DFT results

Within GLLB-SC, PbCl2 (P42/mnm) (on the lattice of CaCl2) is found to have an electron effective mass of 0.60 electron masses.

Sb5As3 (R3m, no. 160) was studied in PET-OMAD-S (machine-learned potential), where its formation energy equals 0.0 eV per atom.

Within PET-OMat-S (machine-learned potential), Ge2BiSb3Te8 (Cm, no. 8) is found to have a lowest optical phonon at the zone centre (negative if imaginary) of 13.81 cm⁻¹.

ZrMoN2 (P-3m1, no. 164) (P-3m1 order with 8% unlike pairs) was studied in DFT (r2SCAN), where its formation energy equals -1.0 eV per atom.